Calculated properties

Task: estimate the r2SCAN+rVV10 result for RbAlF4 (P4/mmm).
Answer: static dielectric constant κ 6